DFT results

crystal & space group & method & formation energy per atom [eV atom⁻¹] \\
\hline
ScFe2 & Imma & r2SCAN meta-GGA & 0.04 \\
Fe₂CrGe₂Sb & Amm2, orthorhombic & r2SCAN meta-GGA & 0.09 \\
Cd₂SeS & P3m1, trigonal & HSE06 hybrid DFT & -0.76 \\
Au₂CsAs & Pnma, orthorhombic & r2SCAN meta-GGA & -0.38 \\